r2SCAN+D3(BJ)-ATM run on (11-20)-oriented Na2Li2SrP2 surface (R-3m, rhombohedral), d_slab = 11.1 Å finished: E_vac − E_CBM = 2.28 eV